Calculated properties

transition-state theory on r2SCAN+rVV10 run on amorphous SiO2 surface bearing 4.1 OH groups per nm², reaction O-H* + Mo(C6H6)2 → O-Mo(C6H6)(C6H6·H)* at a full inhibitor layer of bis(dimethylamino)dimethylsilane (bound by SiMe2(NMe2)2 + H* → SiC4H12N* + C2H7N; 2.1 per nm²), surface cell area 1.45 nm², p = 10 Pa (remark: not checked against measurements; one patch of a glass that a learned potential made; the slab has a lower form; with estimated vibrations) finished: log10(ν / s⁻¹) of the reaction out of the adsorbed state at 250 °C = 12.0, log10[k(250 °C)/s⁻¹] for the adsorbed precursor state reacting = -10.0
transition-state theory on r2SCAN+rVV10 run on amorphous Si3N4 with 4.3 NH2 and 4.3 NH per nm², reaction [C2H2N3]* + Hf(NMe2)4 → NMe2* + [C2H2N3]Hf(NMe2)3 (Hf(NMe2)4 = tetrakis(dimethylamido)hafnium) at a full inhibitor layer of 1,2,4-triazole (bound by triazole + NH2* → C2H2N3* + NH3; 3.4 per nm²), less one molecule per cell,, 1.16 nm² cell, gas at 10 Pa (remark: not checked against measurements; its edge-sharing tetrahedra may be unusually reactive; one patch of a glass that a learned potential made; the slab has a lower form; with estimated vibrations) finished: log10(ν / s⁻¹) of the reaction out of the adsorbed state at 250 °C = 13.1, log10[k(250 °C)/s⁻¹] for the adsorbed precursor state reacting = -6.3
transition-state theory on r2SCAN+rVV10 run on bare (100) face of TiN, reaction Mo(cht)(CO)3 → Mo(cht)(CO)2* + CO* (Mo(cht)(CO)3 = tricarbonyl(cycloheptatriene)molybdenum) at a full inhibitor layer of butanethiol (bound by BuSH → C4H9S* + ½ H2; 5.6 per nm²), surface cell area 1.78 nm², p = 10 Pa (remark: not checked against measurements; from a constrained structure, not a true saddle; its electronic state is in doubt; the reference layer relaxed to a lower form; with estimated vibrations) finished: log10(ν / s⁻¹) of the reaction out of the adsorbed state at 250 °C = 10.8, log10[k(250 °C)/s⁻¹] for the adsorbed precursor state reacting = -55.6
transition-state theory on r2SCAN+rVV10 run on bare Cu(111), reaction MoO2Br2 → MoO2Br* + Br*, 0.88 nm² cell, gas at 10 Pa (remark: this method missed its lab check on sticking probabilities; a structure isn't fully relaxed; an unconfirmed saddle; with estimated vibrations) finished: log10(ν / s⁻¹) of the reaction out of the adsorbed state at 250 °C = 12.3, log10[k(250 °C)/s⁻¹] for the adsorbed precursor state reacting = 12.6, log10(k_−1/s⁻¹) for the reverse step at 250 °C = 8.1, log10(forward TOF / s⁻¹) at 250 °C, without the back reaction = 4.1
transition-state theory on r2SCAN+rVV10 run on hydroxylated m-ZrO2(-111) slab carrying 4.5 bridging OH per nm², reaction O-H* + HfCp(NMe2)3 → O-Hf(NMe2)3* + CpH (HfCp(NMe2)3 = (cyclopentadienyl)tris(dimethylamido)hafnium), surface cell area 1.33 nm², p = 10 Pa (remark: this method missed its lab check on sticking probabilities; a lower, reacted state exists; includes a rearrangement of the surface; other bonds change too; with estimated vibrations) finished: log10(ν / s⁻¹) of the reaction out of the adsorbed state at 250 °C = 13.1, log10[k(250 °C)/s⁻¹] for the adsorbed precursor state reacting = 7.7
transition-state theory on r2SCAN+rVV10 run on Si(100)-(2×1), with one H on each dimer atom, reaction SnCl4 → SnCl3* + Cl* (opening one of the surface's Si-Si bonds), 1.18 nm² cell, gas at 10 Pa (remark: this method missed its lab check on sticking probabilities; other bonds change too; with estimated vibrations) finished: log10(ν / s⁻¹) of the reaction out of the adsorbed state at 250 °C = 12.3, log10[k(250 °C)/s⁻¹] for the adsorbed precursor state reacting = -0.5
transition-state theory on r2SCAN+rVV10 run on amorphous HfO2 surface bearing 6.7 OH groups per nm², reaction Ru(tmm)(CO)3 → Ru(tmm)(CO)2* + CO (Ru(tmm)(CO)3 = tricarbonyl(trimethylenemethane)ruthenium) at a full inhibitor layer of 3-hexyne (bound by hexyne + H* → C6H11*; 2.5 per nm²), surface cell area 1.19 nm², p = 10 Pa (remark: not checked against measurements; a higher saddle may lie on the way; from a constrained structure, not a true saddle; one patch of a glass that a learned potential made; with estimated vibrations) finished: log10(ν / s⁻¹) of the reaction out of the adsorbed state at 250 °C = 13.2, log10[k(250 °C)/s⁻¹] for the adsorbed precursor state reacting = -21.1
transition-state theory on r2SCAN+rVV10 run on amorphous Al2O3 with 7.2 OH per nm², reaction O-H* + MoCl5 → O-MoCl4* + HCl at a full inhibitor layer of 1-octanethiol (bound by OctSH + OH* → C8H17S* + H2O; 4.5 per nm²), 1.11 nm² cell, gas at 10 Pa (remark: not checked against measurements; a higher saddle may lie on the way; from a constrained structure, not a true saddle; one patch of a glass that a learned potential made; the slab has a lower form; with estimated vibrations) finished: log10(ν / s⁻¹) of the reaction out of the adsorbed state at 400 °C = 10.3, log10[k(400 °C)/s⁻¹] for the adsorbed precursor state reacting = -8.8
transition-state theory on r2SCAN+rVV10 run on bare (110) face of tungsten, reaction Hf(NEtMe)4 → Hf(NEtMe)3* + NEtMe* (Hf(NEtMe)4 = tetrakis(ethylmethylamido)hafnium) at a full inhibitor layer of acetylacetone (enol) (bound by Hacac → C5H7O2* + ½ H2; 2.7 per nm²), surface cell area 1.48 nm², p = 10 Pa (remark: not checked against measurements; from a constrained structure, not a true saddle; with estimated vibrations) finished: log10(ν / s⁻¹) of the reaction out of the adsorbed state at 250 °C = 9.6, log10[k(250 °C)/s⁻¹] for the adsorbed precursor state reacting = -51.9
transition-state theory on r2SCAN+rVV10 run on bare (0001) face of cobalt, reaction Ru(tmm)(CO)3 → C7H5O3Ru* + H* (by C-H scission; Ru(tmm)(CO)3 = tricarbonyl(trimethylenemethane)ruthenium) at a full inhibitor layer of (dimethylamino)trimethylsilane (bound by SiMe3(NMe2) → SiC5H14N* + ½ H2; 2.0 per nm²), surface cell area 1.47 nm², p = 10 Pa (remark: not checked against measurements; from a constrained structure, not a true saddle; the inhibitors move aside, over an unknown barrier; the top may be a constrained point on the way into the layer; with estimated vibrations) finished: log10(ν / s⁻¹) of the reaction out of the adsorbed state at 250 °C = 12.1, log10[k(250 °C)/s⁻¹] for the adsorbed precursor state reacting = 6.2
transition-state theory on r2SCAN+rVV10 run on native copper oxide modeled as Cu2O(100) with 5.6 bridging OH nm⁻², reaction [C6H6N]* + HfCl4 → Cl* + [C6H6N]HfCl3 at a full inhibitor layer of aniline (bound by aniline + OH* → C6H6N* + H2O; 4.2 per nm²), less one molecule per cell,, surface cell area 1.43 nm², p = 10 Pa (remark: not checked against measurements; a surface atom is drawn up, over an unknown barrier; from a constrained structure, not a true saddle; the products lie above the transition state; with estimated vibrations) finished: log10(ν / s⁻¹) of the reaction out of the adsorbed state at 250 °C = 13.1, log10[k(250 °C)/s⁻¹] for the adsorbed precursor state reacting = 3.0
transition-state theory on r2SCAN+rVV10 run on bare (111) face of platinum, reaction SiMe3(NMe2) → SiMe3* + NMe2* (SiMe3(NMe2) = (dimethylamino)trimethylsilane), surface cell area 1.07 nm², p = 10 Pa (remark: this method missed its lab check on sticking probabilities; its electronic state is in doubt; with estimated vibrations) finished: log10(ν / s⁻¹) of the reaction out of the adsorbed state at 250 °C = 11.7, log10[k(250 °C)/s⁻¹] for the adsorbed precursor state reacting = 2.7
transition-state theory on r2SCAN+rVV10 run on dimerized (100) face of Si0.5Ge0.5 (2×1 reconstruction, every dimer atom singly H-terminated), reaction Si-H* + SiMe3(NMe2) → Si-NMe2* + SiHMe3 (SiMe3(NMe2) = (dimethylamino)trimethylsilane), surface cell area 1.22 nm², p = 10 Pa (remark: this method missed its lab check on sticking probabilities; one random arrangement of the alloy; with estimated vibrations) finished: log10(ν / s⁻¹) of the reaction out of the adsorbed state at 250 °C = 11.0, log10[k(250 °C)/s⁻¹] for the adsorbed precursor state reacting = -1.9
transition-state theory on r2SCAN+rVV10 run on Ru(0001), with a quarter layer of O in hcp hollows (2×2), reaction aniline → NHPh* + H* (by N-H scission, with the H going to the surface's O), 1.01 nm² cell, gas at 10 Pa (remark: this method missed its lab check on sticking probabilities; the saddle may be that of another motion; with estimated vibrations) finished: log10(ν / s⁻¹) of the reaction out of the adsorbed state at 250 °C = 12.6, log10[k(250 °C)/s⁻¹] for the adsorbed precursor state reacting = 4.6
transition-state theory on r2SCAN+rVV10 run on bare C54-phase TiSi2(001), reaction Ru(tmm)(CO)3 → Ru(tmm)(CO)2* + CO* (with further changes of bonds; Ru(tmm)(CO)3 = tricarbonyl(trimethylenemethane)ruthenium), surface cell area 1.57 nm², p = 10 Pa (remark: this method missed its lab check on sticking probabilities; a higher saddle may lie on the way; other bonds change too; the slab has a lower form; with estimated vibrations) finished: log10(ν / s⁻¹) of the reaction out of the adsorbed state at 250 °C = 14.7, log10[k(250 °C)/s⁻¹] for the adsorbed precursor state reacting = 8.0
transition-state theory on r2SCAN+rVV10 run on bare Mo(110), reaction SiMe3(NEt2) → SiMe3* + NEt2* (SiMe3(NEt2) = (diethylamino)trimethylsilane), 1.12 nm² cell, gas at 10 Pa (remark: this method missed its lab check on sticking probabilities; with estimated vibrations) finished: log10(ν / s⁻¹) of the reaction out of the adsorbed state at 250 °C = 11.1, log10[k(250 °C)/s⁻¹] for the adsorbed precursor state reacting = 7.1
transition-state theory on r2SCAN+rVV10 run on amorphous TiO2 surface bearing 4.1 OH groups per nm², reaction HfCl4 → HfCl4* (between the inhibitors) at a full inhibitor layer of 3-hexyne (bound by hexyne + H* → C6H11*; 2.7 per nm²), surface cell area 1.46 nm², p = 10 Pa (remark: not checked against measurements; a lower path may exist; from a constrained structure, not a true saddle; one patch of a glass that a learned potential made; the top may be a constrained point on the way into the layer; with estimated vibrations) finished: log10(ν / s⁻¹) of the reaction out of the adsorbed state at 250 °C = 13.5, log10[k(250 °C)/s⁻¹] for the adsorbed precursor state reacting = -2.8